First-principles data

CaFe2I8 (space group C2/m) by r2SCAN+U+rVV10 -> magnitude of ms(Fe) with SOC 3.79 μ_B, magnitude of ms(I) with SOC 0.11 μ_B
CrRh5Ir2 (space group I4/mmm) by DFT (r2SCAN) -> magnitude of ms(Cr) with SOC 2.67 μ_B, magnitude of ms(Rh) with SOC 0.20 μ_B, net spin magnetisation including spin-orbit coupling 1.59 μB per formula unit
LaZrSb (space group P4/nmm) by r2SCAN+rVV10 -> magnitude of ms(La) with SOC 0.22 μ_B, net spin magnetisation including spin-orbit coupling 0.64 μB per formula unit
Ba2UVS6 (space group Fm-3m) by DFT (r2SCAN) -> magnitude of ms(U) with SOC 0.87 μ_B, magnitude of ms(V) with SOC 1.73 μ_B, net spin magnetisation including spin-orbit coupling 2.89 μB per formula unit
KGaUCl6 (space group P-31c) by r2SCAN+U -> magnitude of ms(U) with SOC 1.78 μ_B, net spin magnetisation including spin-orbit coupling 1.90 μB per formula unit
AuTcBr6 (space group C2/m) by r2SCAN+rVV10 -> magnitude of ms(Au) with SOC 0.32 μ_B, magnitude of ms(Tc) with SOC 2.08 μ_B
PbNi2ScO6 (space group R3) by r2SCAN+U -> magnitude of ms(Ni) with SOC 1.46 μ_B, net spin magnetisation including spin-orbit coupling 3.00 μB per formula unit
TaVW2S8 (space group Pmm2) by r2SCAN+rVV10 -> magnitude of ms(V) with SOC 0.64 μ_B
CuAtO3(OH) (space group Pnma) by r2SCAN+U -> magnitude of ms(Cu) with SOC 0.71 μ_B
CsUTe2F (space group P2_1/m) by r2SCAN+rVV10 -> magnitude of ms(U) with SOC 1.54 μ_B, net spin magnetisation including spin-orbit coupling 1.89 μB per formula unit
Tl2Pb3UTe6 (space group C2/m) by r2SCAN+rVV10 -> magnitude of ms(U) with SOC 2.06 μ_B
Ti6Os7Al16 (space group Fm-3m) by DFT (r2SCAN) -> magnitude of ms(Ti) with SOC 0.37 μ_B
LiHgPu2O8 (space group Cmmm) by r2SCAN+U -> magnitude of ms(Pu) with SOC 1.36 μ_B, magnitude of ms(O) with SOC 0.10 μ_B, net spin magnetisation including spin-orbit coupling 2.79 μB per formula unit
Hf2Co2Ir2InAl (space group P-4m2) by DFT (r2SCAN) -> magnitude of ms(Co) with SOC 1.50 μ_B
CsTl2UBr6 (space group P2_1/c) by r2SCAN+U -> magnitude of ms(U) with SOC 2.67 μ_B, net spin magnetisation including spin-orbit coupling 2.90 μB per formula unit
NpPu4O10 (space group I4/m) by DFT (r2SCAN) -> magnitude of ms(Np) with SOC 2.50 μ_B, magnitude of ms(Pu) with SOC 3.51 μ_B, net spin magnetisation including spin-orbit coupling 18.28 μB per formula unit
Na2CrSbTe4 (space group P2/m) by r2SCAN+rVV10 -> magnitude of ms(Cr) with SOC 3.26 μ_B, net spin magnetisation including spin-orbit coupling 3.02 μB per formula unit
YBi2MnO6 (space group P1) by r2SCAN+U -> magnitude of ms(Mn) with SOC 3.34 μ_B, net spin magnetisation including spin-orbit coupling 4.00 μB per formula unit
HfCrSi (space group P4/nmm) by DFT (r2SCAN) -> magnitude of ms(Cr) with SOC 2.76 μ_B
AuInCrTe3 (space group Cmcm) by r2SCAN+rVV10 -> magnitude of ms(Cr) with SOC 3.28 μ_B
PaPuN2Se (space group I4mm) by DFT (r2SCAN) -> magnitude of ms(Pu) with SOC 4.01 μ_B, net spin magnetisation including spin-orbit coupling 4.82 μB per formula unit
CoAuF5 (space group C2/c) by r2SCAN+U -> magnitude of ms(Co) with SOC 2.60 μ_B
Li3PaU3S8 (space group R-3m) by DFT (r2SCAN) -> magnitude of ms(Pa) with SOC 0.76 μ_B, magnitude of ms(U) with SOC 2.35 μ_B, net spin magnetisation including spin-orbit coupling 9.60 μB per formula unit
Cu2Fe3P6TeO24 (space group P1) by r2SCAN+U -> magnitude of ms(Fe) with SOC 4.02 μ_B, net spin magnetisation including spin-orbit coupling 4.00 μB per formula unit
V2CoIr (space group P4/mmm) by DFT (r2SCAN) -> magnitude of ms(Co) with SOC 1.07 μ_B
Cu3(TeO3)2Br2 (space group C2/m) by r2SCAN+U+rVV10 -> magnitude of ms(Cu) with SOC 0.67 μ_B
CsPu2Cl6 (space group C2/m) by r2SCAN+rVV10 -> magnitude of ms(Pu) with SOC 4.92 μ_B, net spin magnetisation including spin-orbit coupling 10.71 μB per formula unit
TlAmS2 (space group R-3m) by r2SCAN+rVV10 -> magnitude of ms(Am) with SOC 5.66 μ_B
Sr2CuOsO6 (space group I4/m) by DFT (r2SCAN) -> magnitude of ms(Cu) with SOC 0.58 μ_B, magnitude of ms(Os) with SOC 0.77 μ_B, net spin magnetisation including spin-orbit coupling 0.91 μB per formula unit
Na3Mn2TaS6 (space group C2/m) by DFT (r2SCAN) -> magnitude of ms(Mn) with SOC 4.32 μ_B
TlCuCrS3 (space group P2_1/m) by DFT (r2SCAN) -> magnitude of ms(Cr) with SOC 2.64 μ_B, net spin magnetisation including spin-orbit coupling 2.28 μB per formula unit
Co5Pt4 (space group I4/mmm) by DFT (r2SCAN) -> magnitude of ms(Co) with SOC 2.15 μ_B, magnitude of ms(Pt) with SOC 0.34 μ_B, net spin magnetisation including spin-orbit coupling 11.51 μB per formula unit